{"compound": "Cs5F4Cl", "space_group": "C2/m", "method": "r2SCAN+D3(BJ)-ATM", "remark": "without LO-TO splitting", "highest-frequency Γ mode without LO–TO splitting [cm^-1]": 204}
{"compound": "AlN", "space_group": "Fm-3m", "system": "-1.5% biaxial strain in the (111) plane, other dimensions held", "method": "vdW-DF-C09", "total energy per atom referenced to zero strain [meV atom⁻¹]": 8.581, "mean in-plane stress (negative in compression) [GPa]": -11.45}
{"compound": "CdO", "space_group": "P63mc", "expt.": "CdO (Fm-3m): density 8.11 g/cm³ (crystalline)", "method": "DFT-r2SCAN", "lattice constant a [Å]": 3.608, "c [Å]": 11.57, "mass density [g/cc]": 6.540, "mean nearest-neighbour distance [Å]": 2.194}
{"compound": "Ga₂Ca₃Sb₄", "space_group": "C2/c", "method": "MACE-MPA-0 (machine-learned potential)", "remark": "without LO-TO splitting", "highest-frequency Γ mode without LO–TO splitting [cm^-1]": 205}
{"compound": "MgGeP₂", "space_group": "P4̄m2", "method": "DFT-r2SCAN", "V/N [A^3/atom]": 22}
{"compound": "Pt₄Rh₃Ru", "space_group": "P4/mmm", "method": "HSE12", "average DOS within approximately ±0.2 eV of the Fermi level [states/eV per atom]": 0.698}
{"compound": "Ga₂PdAgTi₂", "space_group": "P6̄m2", "system": "at 12 GPa", "method": "DFT-HSE06", "lowest zone-center optical phonon frequency (negative if imaginary) [cm^-1]": 82.61}
{"compound": "Bi₃YO₄Se₂", "space_group": "Amm2", "system": "+1% biaxial strain parallel to (001)", "method": "PET-MAD-S 1.6 (machine-learned potential)", "V/N [A^3/atom]": 19}
{"compound": "NiCuLa₃", "space_group": "Cmcm", "method": "DFT-r2SCAN", "V/N [A^3/atom]": 27}
{"compound": "BP", "space_group": "Fm3̄m", "method": "PET-OMAD-S (machine-learned potential)", "total energy per atom referenced to the zinc-blende (B3) structure [meV atom⁻¹]": 934.6}
{"compound": "Bi₂AgCuO₄", "space_group": "C2/m", "method": "DFT (LDA)", "V/N [A^3/atom]": 17}
{"compound": "AuPdTi₆", "space_group": "Pm3̄", "method": "PET-OMAD-S (machine-learned potential)", "polycrystalline P-wave velocity [km/s]": 5.325, "S-wave velocity of the polycrystalline material [km/s]": 2.886, "Debye temperature (elastic) [K]": 382.3}
{"compound": "Zr₂TiHfN", "space_group": "Pmmm", "method": "DFT-r2SCAN", "mass density [g/cc]": 8.043, "mean nearest-neighbour distance [Å]": 2.360, "Hf–neighbour distance averaged over the 2 closest atoms [Å]": 2.261, "Ti–neighbour distance averaged over the 2 closest atoms [Å]": 2.073}
{"compound": "Rb₄HIBr₂", "space_group": "P2/m", "method": "DFT-PBEsol", "Voigt–Reuss–Hill shear modulus [GPa]": 6.19, "E_VRH [GPa]": 15.86, "ν (Hill average)": 0.282, "polycrystalline P-wave velocity [km/s]": 2.498, "S-wave velocity of the polycrystalline material [km/s]": 1.377}
{"compound": "AlB₃P₂As₂", "space_group": "P3m1", "system": "-1% biaxial strain parallel to (0001)", "method": "revTPSS", "average DOS within approximately ±0.2 eV of the Fermi level [states/eV per atom]": 0.193}
{"compound": "Zr₄C₃P", "space_group": "Pm3̄m", "method": "MS0", "average DOS within approximately ±0.4 eV of the Fermi level [states/eV per atom]": 0.212, "formation energy referenced to the Fm3̄m phases of ZrC and ZrP [meV atom⁻¹]": 202.8}